First-principles data

anatase cell of 16 TiO2 units with 1 Dy and 1 Ta occupying Ti positions, relaxed to zero stress, lowest-energy configuration sampled, SG P1, axes as in ideal anatase, a ≤ b; PBEsol on r2SCAN+rVV10 geometries (remark: not checked against measurements); mean Z*aa(Ta) 7.35 e; ⟨Z*bb⟩ of Ta 7.01 e; mean cc component of the Born effective charge tensor of Ta 6.95 e; mean Z*aa(O) -3.12 e; ⟨Z*bb⟩ of O -3.14 e; mean cc component of the Born effective charge tensor of O -2.75 e